Calculated properties

crystal & system & functional & remark & result \\
\hline
pristine cobalt (0001) substrate & surface Co atom (bonded to 9 Co, and to 2 F of the adsorbate; 0.2 Å above the adsorbate-free surface's top heavy atom) beside reacted NF3 (split into N (on Co) and 3 × F (on Co)), adsorbate coverage of 1.19 per nm² & r2SCAN ΔSCF on r2SCAN+rVV10 geometries & its lab check passed, but had no case like this; other products may be lower; about the mean of a spin-split line & ΔE_B(Co 2p3/2) relative to the substrate line -0.13 eV; Co 2p3/2 XPS shift due to initial-state effects, measured from the substrate's own peak -0.17 eV; relaxation contribution to the Co 2p3/2 chemical shift with respect to the substrate peak 0.04 eV \\
bare CoSi2(111), ending in a Si-Co-Si trilayer & surface Co atom (bonded to 7 Si, and to C of the adsorbate; 1.2 Å below the adsorbate-free surface's top heavy atom) beside intact adsorbed W(CO)6, coverage 0.91 per nm² & RPBE ΔSCF on r2SCAN+rVV10 geometries & its lab check passed, but had no case like this; partly dissociated, with a bond stretched by over 18%; at best metastable, as a reacted form is lower & ΔE_B(Co 2p3/2) relative to the substrate line 0.03 eV \\